When an O atom (neighbours Ga at 1.90 Å (which has 5 O), Ga at 1.91 Å (5 O), In at 2.16 Å (6 O), In at 2.26 Å (6 O)) in amorphous-phase InGaZnO4 (quenched structure 8, no defects) is calculated with r2SCAN ΔSCF (remark: not checked against measurements; a learned potential made the glass), the O 1s XPS binding energy shift vs. the mean over O atoms in the defect-free film is 0.03 eV.